Calculated properties

Q: What does GW (G₀W₀@PBE) give for cubic aluminum monophosphide (ε_[001] = -1.5%, uniaxial)?
A: The calculated minimum direct band gap is 4.118 eV.
As measured, unstrained AlP (F-43m) has a smallest direct gap of 3.6 eV (298 K).

Q: What does LAK give for caesium iodide (No. 225) (biaxially strained by -1.5% in the (001) plane)?
A: The calculated minimum direct band gap is 4.288 eV.
Experimentally, unstrained CsI (CsCl type, Pm-3m) has a band gap of 6.1 eV (mostly low-temperature values).